At the r²SCAN level, Zn2SnO4 (P4122) with W at 1.5×10²¹ cm⁻³ on 12.5% of Sn sites (periodic array of neutral dopants, at the undoped r2SCAN lattice, site symmetry 2) (remark: not checked against measurements) shows an interatomic distance from W averaged over its first nearest neighbors (1NN) of 2.039 angstrom, a distance from W to its closest neighboring atom of 1.975 angstrom, a largest distance from W to a nearest neighbor of 2.082 angstrom, a distance of W from the ideal lattice position of 0.00 angstrom, a total spin moment per impurity of 1.81 Bohr magnetons and a mean radius R1 of the replaced atom's first coordination shell in the dopant-free host of 2.076 angstrom.
At the vdW-DF2 level, NH2 on O-precovered Pt(111) (quarter monolayer, fcc hollows, 2×2 periodicity) (undissociated, 0.94 molecules/nm²) shows a length of the shortest adsorbate-to-surface N-Pt bond of 2.13 angstrom.
At the HSE06 ΔSCF on r2SCAN geometries level, a Zn atom (neighbours O at 1.94, 1.97 and 2.06 Å; H at 1.85 Å; nearest metal In at 2.97 Å; 1.85 Å from the defect) at an O vacancy holding one H (charge -1; as H on metal; the missing O was bonded to 2 In and 2 Zn; nearest metals Zn at 1.7 Å, Zn at 2.0 Å, In at 2.1 Å, In at 2.1 Å and In at 3.1 Å) in amorphous 1:1:2 indium-gallium-zinc oxide (remark: not checked against measurements; a learned potential made the glass; it may ionize in a larger cell; metals trap two of the electrons, and in HSE06 such forms are almost never as stable as charge +1; without the cell's charged background, about 0.2 eV higher per unit of positive charge) shows a Zn 2p BE shift vs. mean Zn BE of the defect-free film of 0.58 eV.
According to PBE0-D3(BJ)/SMD//B3LYP-D4, HF-mediated Zr–O bond scission in the ZrO2 model cluster Zr(OH)3-OZr(OH)3 in water (2 additional explicit water molecules, 1 M etchant, pathway in which the metal first binds the incoming group) (remark: this method missed its lab check; the metal has fewer neighbors than in many solids, so may react far more easily than its film; the metal may hold too few waters; ωB97M-V's barriers on metals are below measured ones; forms with a further bridge, which can be much lower, were left out) has a Gibbs free energy barrier at 25 °C (largest rise from the reactants or any preceding minimum) of 49.0 kJ mol⁻¹ and a log10 of the Eyring rate constant per bond (s⁻¹) at 25 °C and 1 M etchant of 4.2.
According to RPBE//r2SCAN+rVV10, the reaction Ni* + HCOOH(g) → Ni(HCOO)* + 0.5 H2(g) at the added Ni atom (originally bonded to 3 Ni) on Ni(111) with a single adatom (1.30 nm² surface cell) (remark: not checked against measurements) has an energy of reaction for ligand uptake of -0.67 eV.
At the r2SCAN+rVV10 level, the clean Ag(100) surface after uptake of 12.0 F atoms/nm² (1.33 nm² surface cell) (remark: a rebuilt layer, which a real surface needn't reach; from a provisional projection) shows a bond-averaged F–Ag ICOHP for added F with 4-fold Ag coordination and at least one bonded Ag more than 0.6 Å above it of -0.75 eV and an average order of the F–Ag bonds as given by ICOBI for introduced fluorine (coordinated by 4 Ag, at least one exceeding its height by more than 0.6 Å) of 0.10.
According to r²SCAN, Cd on Ga's site next to S on N's site in wurtzite GaN [P63mc] (in its lowest form at each charge) (remark: not checked against measurements) has a relaxation volume in charge state 0 of 20.0 Å³, a slope of the defect formation energy versus biaxial strain in the (001) plane (tensile positive) for charge state 0 of -362 meV/%, a dE_f/dε for uniaxial stress ∥ [100] (ε > 0 in tension, q = 0, min. over orientations) of -144 meV/% and a strain derivative of the defect formation energy for uniaxial stress along [100] (tensile strain positive), charge state 0, maximum over defect orientations of -111 meV/%.
At the PBEsol on r2SCAN+rVV10 geometries level, a short-circuited Mo(110)/wurtzite Al0.67Sc0.33N(0001)/Mo(110) capacitor (8 cation planes thick, ordered alloy with zigzag chains of the rarer cation, bcc Mo strained to fit the film, single domain, with Ga in place of all the outermost cations at its top interface, at the bottom electrode) (remark: the same calculation in r2SCAN+rVV10 missed its lab check; an interface reacted; includes any change in the interface's bonding) shows a change in electron Schottky barrier height on polarization reversal (P away from minus toward the electrode) of -0.52 eV.
At the rev-vdW-DF2 level, the reaction SiH2OCH3* → SiHOCH3* + H* on Si-terminated HfSi(210) (axes b < c < a) (remark: this method missed its lab check) shows an activation energy from the adsorbed reactant of 0.28 eV.
At the r2SCAN molecular dynamics level, one impact of a neutral 5 eV Cl atom on clean Ru(0001) surface (impact along the surface normal, target point offset 0.1 Å from the highest Ru, initial lateral distances 0.10 Å to top Ru and 1.48 Å to subsurface Ru (2.0 Å deep), substrate temperature 0 K, depths referenced to the highest host atom, positive inward) (remark: one trajectory, not a mean) shows a potential energy change at 1.3 fs of -1.75 eV, a potential energy change at 11.4 fs of -2.84 eV, a potential energy change at 20.8 fs of -3.22 eV, a potential energy change at 32.2 fs of 3.17 eV, a potential energy change at 38.4 fs of -1.20 eV and a potential energy change at 55.9 fs of 0.71 eV.
According to PBEsol ΔSCF on r2SCAN+rVV10 geometries, a surface Zn atom (bonded to 2 O and F, and to F of the adsorbate; 2.6 Å below the adsorbate-free surface's top heavy atom) beside reacted MoF6 (split into F5MoO (with O from the slab, on Zn) and F (on Zn)) on fluorinated wurtzite ZnO(10-10) with 11.9 F per nm² (at a coverage of 0.75/nm²) (remark: its lab check passed, but had no case like this; the surface is metastable, as it has a lower form; other products may be lower) has a ΔEB(Zn 2p3/2) relative to the substrate line of 0.53 eV.
According to optB88-vdW//rev-vdW-DF2, the reaction W(CH3)6* → W(CH2)(CH3)5* + H* on Si-terminated tetragonal WSi2(112) precovered with 18.5 W per nm² (1.24 nm² cell) (remark: the same calculation in rev-vdW-DF2 missed its lab check on clean surfaces' barriers; the layer is metastable; only an estimate, as no saddle converged; further bonds break past the saddle) has a transition-state energy referenced to the vapor-phase reactant of -4.44 eV.
According to ωB97M-V/SMD//B3LYP-D4, the breaking of the silicon-silicon bond in Si(SiH3)(OH)2-SiH3 (a molecular model of silicon) by HF under aqueous conditions (explicit solvation by 4 further H2O, 1 mol dm⁻³ etchant, by an associative mechanism) (remark: this method missed its lab check) has a ΔG of the reactant complex vs. separated reactants (25 °C) of 20.6 kJ mol⁻¹, a relative Gibbs energy of TS1 (Si-F formation, 25 °C, separated reactants taken as zero) of 59.3 kJ mol⁻¹, a Gibbs free energy change for forming the intermediate adduct from the separated reactants at 25 °C of 42.2 kJ mol⁻¹, a TS2 free energy relative to the sum of the isolated reactants (Si-Si breaking, transfer of 2 H, T = 25 °C) of 68.2 kJ mol⁻¹ and a relative free energy of the product complex (PC) at 25 °C, with the sum of the isolated reactants set to zero of -113.0 kJ mol⁻¹.
According to r²SCAN, an O atom (bonded to 3 In and 1 Zn at 1.98 to 2.27 Å) in amorphous 2:1:3 indium-gallium-zinc oxide (pristine, quenched model 5) (remark: such values missed their lab check; a learned potential made the glass) has a ¹⁷O C_Q of -2.59 MHz and a ηQ of 0.60.
According to r2SCAN on HSE06 geometries, a defect pair of a Mg vacancy and Mg-site Na (V(Mg)–Na(Mg)) in MgO (magnesium oxide) (charge -1, spin 1, about C2v symmetry, nucleus: O with 4 Mg at 2.02 to 2.17 Å and 1 Na at 2.25 Å, with the most spin, mean of 2 alike) (remark: in a test radical the isotropic part was over 25% off the all-electron value) has an isotropic hyperfine parameter a for ¹⁷O of -39.2 MHz and a uniaxial hyperfine constant b of the oxygen-17 nucleus (A∥ = a + 2b) of -49.9 MHz.
According to LDA, layered hexagonal AlN alloyed with Ca and Ti (8.33% and 8.33% of the cation sublattice, respectively), flat layers imposed (lattice-matched in plane to wurtzite (0001), biaxially strained by +3%, one SQS supercell (Al40Ca4Ti4N48)) (remark: not checked against measurements) has an a-axis lattice constant of 3.257 angstrom and a cell length c of 4.282 angstrom.
At the r2SCAN ΔSCF on r2SCAN+rVV10 geometries level, an N atom (bonded to 2 C and Zr, and to Ti of the surface; one of 3 alike) of intact adsorbed Zr(NMe2)4 on clean (001)-oriented C54 TiSi2 surface (at a coverage of 0.64/nm²) (remark: its lab check passed, but had no case like this; the thin slab distorts; the surface is metastable, as it has a lower form; a bond of the surface opens) shows a N 1s core-level binding energy relative to EF (calibrated against one experimental peak) of 398.75 eV.
At the RPBE//rev-vdW-DF2 level, the reaction Si2Cl6* → 2 SiCl3* on Si-terminated tetragonal MoSi2(112) precovered with 2.4 (CH3)3CN per nm² (surface cell area 1.65 nm²) (remark: only an estimate, as no saddle converged) shows a transition-state energy referenced to the vapor-phase reactant of 2.71 eV.
At the HSE06 on r2SCAN geometries level, an ordered substitutional alloy with Be occupying 1/8 of the Al sites in AlN (aluminum nitride) [P63mc] (hexagonal wurtzite, P3m1-symmetric Al7BeN8 cell with no net charge, stretched along [0001], free of lateral and shear stress) (remark: the cell distorts with no load, and only one orientation of that was followed; on a coarse k-mesh that may miss the band edges) shows a HOMO–LUMO gap at the maximum r2SCAN stress (zero if the dopant introduces carriers) of 1.16 eV.
At the G0W0 from r2SCAN + r2SCAN relaxation energies level, Ir on Ce's site in ceria (CeO2) [Fm-3m] (remark: spin-orbit coupling matters here, and is left out; less sure for a partly filled d or f shell; r2SCAN misplaces the host's 4f levels; a charge may not be stable; the host's gap may be too narrow; a doubtful quasiparticle; not converged with the cell's size; not checked against measurements) shows an E(−/0) - E_VBM of 2.46 eV.
At the GGA-PBEsol level, Zn transport along the Σ11 (113)/[1-10] symmetric tilt grain boundary in face-centred cubic Rh (remark: the same calculation in r2SCAN missed its lab check) shows an energy change on segregation from the lowest-energy site in bulk Rh (negative if energetically favourable) of -0.15 eV.
At the HSE06 ΔSCF level, a Ga atom (bonded to 6 O at 1.89 to 2.29 Å; 3.3 Å from the defect's centre; 0.2 Å into the amorphous InGaZn4O7 from the interface) at an O vacancy with added NH (charge +6; 1.6 Å into the amorphous InGaZn4O7 from the interface) in a stack of a-HfO2-coated a-InGaZn4O7 (remark: atoms' shifts narrowly missed their lab check; one small model of the interface; includes a wider rearrangement of the stack; an unsure alignment; atoms move off their sites; the passivant doesn't stay bonded at the defect) shows a Ga 2p XPS peak shift toward higher binding energy from the average position inside the amorphous InGaZn4O7 before the defect is introduced of 0.30 eV.
According to DD-PBE0 on r2SCAN geometries, yttrium interstitial in amorphous SiOCN with 11% hydrogen (charge state +1, EF at midgap, averaged over the lowest-energy site of each cell) (remark: not checked against measurements; the glass is a bond-switching model) has a dissolution energy with respect to a free Y atom of -5.36 eV.
According to PBEsol on rescaled r2SCAN geometries, a free-standing 0.75 nm thick (101) film of CuAl2 [I4/mcm] (12 atomic layers, both faces Al-terminated and cut 0.34 Å above the next Cu layer, with 4.3 N atoms/nm² adsorbed in an ordered layer on the top face) (remark: partly reconstructed from the ideal cut) has an electronic density of states D(EF) per atom of the conducting material of 0.246 states/(eV atom).